{"compound": "gaseous Co(thf)", "system": "name: (tetrahydrofuran)cobalt", "method": "ωB97M-V//ωB97X-D3(BJ)", "remark": "not checked against measurements", "adiabatic electron affinity EA_ad (anion fragments into a weakly bound complex) [eV]": 0.51}